r2SCAN+rVV10//rev-vdW-DF2 gives Ru(PhEt) adsorbed on Ru(10-15) precovered with 13.3 O per nm² (1.35 nm² cell, PhEt: ethylbenzene) (remark: the same calculation in rev-vdW-DF2 missed its lab check on clean surfaces; the search may have missed a lower arrangement of the layer) a formation energy relative to Ru(s), CH₄(g) and H₂(g) of 7.26 eV.